r²SCAN+rVV10 run on monoclinic B9 C30 Cu8 I16 Li8 N9 [P2], gap: HSE06, wavelength: 589, thickness: 500 finished: calculated Kane energy at the minimum direct band gap = 3.26 eV
r²SCAN run on tetragonal Fe3 Mg2 N8 Si3 [P-4] (remark: the magnetic order is undecided) finished: net spin moment = 0.25 μB per atom